{"formula": "antifluorite potassium oxide", "xc": "B3LYP", "ΔH_f [eV atom⁻¹]": -1.16, "measured": "formation enthalpy = -361.5 kJ/mol (298 K)"}